Simulation summary

- Ca₃NiAl₃Ge₂ (calcium nickel aluminum germanide) (P6̄2m, hexagonal): r2SCAN calcium 3d density of states at the Fermi energy per eV per calcium atom 0.24, nickel 3d density of states at the Fermi energy per eV per nickel atom 0.20, aluminum 3p density of states at the Fermi energy per eV per aluminum atom 0.30, germanium 4s density of states at the Fermi energy per eV per germanium atom 0.009, germanium 4p density of states at the Fermi energy per eV per germanium atom 0.36
- Sr-Ca-Mg compound Sr₃Ca₆Mg (P2₁/m, monoclinic): r2SCAN strontium 4d density of states at the Fermi energy per eV per strontium atom 1.21, calcium 3d density of states at the Fermi energy per eV per calcium atom 0.81
- NbPtSi (niobium platinum silicide) (P6̄2m, hexagonal): r2SCAN niobium 4d density of states at the Fermi energy per eV per niobium atom 1.30, platinum 5d density of states at the Fermi energy per eV per platinum atom 0.26, silicon 3p density of states at the Fermi energy per eV per silicon atom 0.071
- Ag-Zn-Ga compound Ag₂ZnGa₂ (Cmc2₁, orthorhombic): r2SCAN silver 4d density of states at the Fermi energy per eV per silver atom 0.048, zinc 3d density of states at the Fermi energy per eV per zinc atom 0.007, gallium 4s density of states at the Fermi energy per eV per gallium atom 0.074, gallium 4p density of states at the Fermi energy per eV per gallium atom 0.30
- Ti-Pt-Ga compound TiPt₉Ga₂ (P4/mmm, tetragonal): r2SCAN titanium 3d density of states at the Fermi energy per eV per titanium atom 0.20, platinum 5d density of states at the Fermi energy per eV per platinum atom 0.68, gallium 4s density of states at the Fermi energy per eV per gallium atom 0.045, gallium 4p density of states at the Fermi energy per eV per gallium atom 0.10
- ScNb₂C₂ (scandium niobium carbide) (C2/c, monoclinic): r2SCAN scandium 3d density of states at the Fermi energy per eV per scandium atom 0.41, niobium 4d density of states at the Fermi energy per eV per niobium atom 0.58, carbon 2p density of states at the Fermi energy per eV per carbon atom 0.091
- Sc12HfAl3 (P4/mmm): r2SCAN scandium 3d density of states at the Fermi energy per eV per scandium atom 0.75, hafnium 5d density of states at the Fermi energy per eV per hafnium atom 1.22, aluminum 3p density of states at the Fermi energy per eV per aluminum atom 0.16
- Cu-Sn compound Cu₃Sn (Cmcm, orthorhombic): r2SCAN copper 3d density of states at the Fermi energy per eV per copper atom 0.077, tin 5s density of states at the Fermi energy per eV per tin atom 0.056, tin 5p density of states at the Fermi energy per eV per tin atom 0.39
- Mg-Pd-Au compound Mg₂PdAu₅ (Pbam, orthorhombic): r2SCAN palladium 4d density of states at the Fermi energy per eV per palladium atom 0.28, gold 5d density of states at the Fermi energy per eV per gold atom 0.11
- Ca-Zn-Ga compound Ca₄Zn₂Ga (R3̄m, rhombohedral): r2SCAN calcium 3d density of states at the Fermi energy per eV per calcium atom 0.66, zinc 3d density of states at the Fermi energy per eV per zinc atom 0.003, gallium 4s density of states at the Fermi energy per eV per gallium atom 0.056, gallium 4p density of states at the Fermi energy per eV per gallium atom 0.21
- Ti-Zn-Ga compound Ti₂Zn₃Ga (Pmm2, orthorhombic): r2SCAN titanium 3d density of states at the Fermi energy per eV per titanium atom 1.34, zinc 3d density of states at the Fermi energy per eV per zinc atom 0.016, gallium 4s density of states at the Fermi energy per eV per gallium atom 0.005, gallium 4p density of states at the Fermi energy per eV per gallium atom 0.10
- BaPdPtAs₂ (barium palladium platinum arsenide) (I4/mmm, tetragonal): r2SCAN barium 5d density of states at the Fermi energy per eV per barium atom 0.27, palladium 4d density of states at the Fermi energy per eV per palladium atom 0.23, platinum 5d density of states at the Fermi energy per eV per platinum atom 0.34, arsenic 4s density of states at the Fermi energy per eV per arsenic atom 0.047, arsenic 4p density of states at the Fermi energy per eV per arsenic atom 0.43